Crystal & Space group & Case & Method & Remark & Result \\
\hline
zinc-blende ZnS & F-43m & Sn_Zn center, minimum-energy configuration at every charge state & DD-r²SCAN & not checked against measurements & Ω_rel for q = +1 with EF at the valence-band maximum 18.8 Å³; V_rel (q = +1, EF = CBM) 28.7 Å³; linear strain dependence of the formation energy under in-plane biaxial tension on (001), defect charge +1, Fermi level pinned at the valence band edge -75 meV/%; formation energy change per unit tensile strain under [110] uniaxial stress, q = +1, EF at the valence band maximum -38 meV/% \\
cubic BAs & - & Cu on B's site, in its lowest form at each charge & DD-r²SCAN & not checked against measurements & Ω_rel for q = -1 with EF at the valence-band maximum 11.2 Å³; V_rel (q = -1, EF = CBM) 12.2 Å³; biaxial strain coefficient of the defect formation energy ((001) plane, tensile positive), lowest value over all orientations, charge state -1, Fermi energy at the valence-band edge -235 meV/%; max. slope of formation energy vs. (001) biaxial tensile strain across orientational variants of the defect, q = -1, EF = VBM -116 meV/%; minimum ∂E_form/∂ε over orientations, uniaxial tension along [110] with lateral relaxation, charge state -1, Fermi level at Ev -116 meV/%; max ∂E_form/∂ε for [110] uniaxial stress, tension positive, maximum taken over orientations, charge state q = -1, εF = VBM -57 meV/% \\